* GeBi2Te4 (R-3m), Sc substituting for Ge, 1 in 4: vdW-DF3-opt2 (remark: doubtful: it includes the strain energy of another functional's geometry) ΔE_sub -2.11 eV
* MgVI4 (No. 166), lithium at the magnesium position, 1 out of 4: MACE-MPA-0+D3(BJ) (machine-learned potential) ΔE_sub 0.40 eV
* Pb4SnS3Se2 (No. 8), bismuth at the selenium position (next to 6 Pb), 1 out of 6: r2SCAN-L (remark: doubtful: it includes the strain energy of another functional's geometry) ΔE_sub 2.48 eV
* InAl5P6 (No. 21), silicon at the phosphorus position (next to 3 Al and 1 In), 1 out of 12: WC (remark: doubtful: it includes the strain energy of another functional's geometry) ΔE_sub 2.25 eV
* Sc3RuAl3Sn2 (P-62m), Lu substituting for Sc, 1 in 9: r2SCAN+SOC (remark: doubtful: it includes the strain energy of another functional's geometry) ΔE_sub -0.01 eV
* NiCN2 (No. 63), arsenic at the nitrogen position, 1 out of 16: vdW-DF-C09 (remark: doubtful: it includes the strain energy of another functional's geometry) ΔE_sub 3.35 eV
* La2AgZn4Ge3 (No. 21), tin at the germanium position (4-fold site), 1 out of 9: DFT-HSE06 (remark: doubtful: it includes the strain energy of another functional's geometry) ΔE_sub -0.12 eV
* Li2TlI3 (No. 115), cadmium at the thallium position, 1 out of 4: DFT (LDA) (remark: doubtful: it includes the strain energy of another functional's geometry) ΔE_sub 1.71 eV
* Ca2Zn3In (No. 8), silver at the indium position, 1 out of 4: BEEF-vdW (remark: doubtful: it includes the strain energy of another functional's geometry) ΔE_sub 0.24 eV
* CaAu2AgZn2 (No. 164), gallium at the zinc position, 1 out of 12: r2SCAN+D3(BJ)-ATM ΔE_sub -0.23 eV
* In3Ga2AlAs6 (Pm), Pb substituting for Al, 1 in 4: DFT-r2SCAN (remark: doubtful) ΔE_sub 1.78 eV
* AlBiS2 (No. 12), tin at the aluminum position, 1 out of 8: DFT-PBEsol (remark: doubtful) ΔE_sub 2.22 eV
* Ta3WO6 (No. 146), niobium at the tantalum position (site 3 of 3), 1 out of 12: vdW-DF-cx (remark: doubtful: it includes the strain energy of another functional's geometry) ΔE_sub -0.17 eV
* 2H-BaNiO3, vanadium at the nickel position, 1 out of 6: DFT-r2SCAN (remark: doubtful) ΔE_sub -4.83 eV
* Li4OsH6 (No. 167), iridium at the osmium position, 1 out of 4: r2SCAN+rVV10 ΔE_sub 0.54 eV
* In4SSe2Te3 (No. 8), bromine at the tellurium position (site 1 of 3), 1 out of 9: HSE06+D3(BJ) ΔE_sub -1.17 eV
* Sr2Ag4GaSn3 (No. 21), sodium at the strontium position, 1 out of 6: DFT-r2SCAN ΔE_sub 1.78 eV
* MoSi2C3 (P63mc), P substituting for C (next to 3 Mo and 1 Si), 1 in 24: DFT (LDA) (remark: doubtful: it includes the strain energy of another functional's geometry) ΔE_sub -0.33 eV
* Ta2As3P (No. 12), lead at the arsenic position (8-fold site), 1 out of 18: DFT-PBEsol ΔE_sub 2.32 eV
* Pb6S5Se (P-3m1), I substituting for S (site 2 of 3), 1 in 15: DFT-PBEsol ΔE_sub 0.50 eV
* CsPbInCl6 (P312), Al substituting for Pb, 1 in 6: DFT-r2SCAN (remark: doubtful: it includes the strain energy of another functional's geometry) ΔE_sub 0.18 eV
* Nb5V (No. 12), tantalum at the niobium position (site 3 of 3), 1 out of 20: DFT-r2SCAN (remark: doubtful: it includes the strain energy of another functional's geometry) ΔE_sub 0.01 eV
* Ga8Te3S5 (No. 1), phosphorus at the sulfur position (site 4 of 5), 1 out of 10: HSE06+D3(BJ) (remark: doubtful: it includes the strain energy of another functional's geometry) ΔE_sub 1.78 eV
* CaOF (No. 12), phosphorus at the oxygen position, 1 out of 8: r2SCAN+D4 ΔE_sub 3.67 eV
* TiWSi (Pnma), Nb substituting for Ti, 1 in 8: optB88-vdW (remark: doubtful: it includes the strain energy of another functional's geometry) ΔE_sub 0.45 eV
* Pd6S (No. 163), platinum at the palladium position, 1 out of 36: N12 (remark: doubtful: it includes the strain energy of another functional's geometry) ΔE_sub 0.15 eV
* TaSn4S7Se3 (No. 156), gallium at the tin position (site 3 of 4), 1 out of 12: DFT (LDA) (remark: doubtful: it includes the strain energy of another functional's geometry) ΔE_sub 0.10 eV
* Rb2Ag2ZrSe2Te2 (C2), Ba substituting for Rb, 1 in 8: r2SCAN+D3(BJ) (remark: doubtful: it includes the strain energy of another functional's geometry) ΔE_sub -0.15 eV
* Nb3Te2 (No. 139), iodine at the tellurium position, 1 out of 10: rev-vdW-DF2 ΔE_sub 0.45 eV
* LaZnSbS (No. 166), hafnium at the lanthanum position, 1 out of 8: PET-OMAD-S+D3(BJ) (machine-learned potential) ΔE_sub 1.62 eV
* Hf2Zr3Sb3 (No. 193), tantalum at the hafnium position, 1 out of 8: PET-OMAD-S (machine-learned potential) ΔE_sub 0.85 eV
* VNi2Si3 (No. 160), arsenic at the silicon position (site 2 of 3), 1 out of 12: AM05 (remark: doubtful: it includes the strain energy of another functional's geometry) ΔE_sub 0.79 eV